DFT results

DFT-LDA predicts that Heusler HfPd2Sn has a mean atomic volume of 16.9 Å³/atom.
DFT-LDA gives hexagonal CuLuSn (space group P6_3mc) an E_f of -0.60 eV atom⁻¹.
HISS predicts that orthorhombic Co5IrNb2 (space group Amm2) has a theoretical band-gap energy of 0.00 eV.
r2SCAN meta-GGA gives tetragonal MgSc8ZnZr2 (space group I4/mmm) a mean atomic volume of 23.2 Å³/atom.
r2SCAN meta-GGA predicts that Ta2HfSiC4 (space group P3m1) has a density of 9.423 g/cm^3, an avg. NN distance r_NN of 2.018 angstrom, a lattice constant a of 3.339 angstrom, a lattice parameter c of 11.25 angstrom and a mean distance d_avg of the 4 nearest atoms from the Hf site of 2.135 angstrom.
MVS predicts that orthorhombic GaLiMgO3 (space group Imm2) has a CBM effective mass of 0.37 mₑ.
DFT (PBEsol) gives Cu2Sb-type manganese aluminum germanide (at 5 gigapascals) a lowest zone-centre optic mode frequency (negative when imaginary) of 130.4 cm-1.
GAM predicts that orthorhombic AlAs2Ga2N (space group Imm2) (uniaxial strain ε = +1.5% along [100]) has a lowest zone-centre optic mode frequency (negative when imaginary) of 80.31 cm-1.
PET-OMAD-S (machine-learned potential) predicts that tetragonal AuBaCaLa2 (space group P4/mmm) has an elastic stiffness c44 of 8.79 GPa, a VRH Poisson's ratio of 0.280, an isotropic aggregate V_P of 3.409 km/s, a S-wave velocity of the polycrystalline material of 1.886 km/s and a Debye temperature from elastic constants of 182.2 K.
HSE06 hybrid DFT gives tetragonal Mg3S4Sn (space group P4/mmm) (shear strain of +3.6% between the [100] and [001] directions) a theoretical band-gap energy of 0.00 eV.
PET-OMat-S (machine-learned potential) gives rhombohedral AgBr6Na2Tl (space group R3) a bulk modulus B of 22 GPa.
DFT (PBEsol) predicts that tetragonal AsBa4Sb (space group P4/mmm) (remark: without LO-TO splitting) has a highest phonon wavenumber at q = 0 (without LO–TO splitting) of 127 cm-1.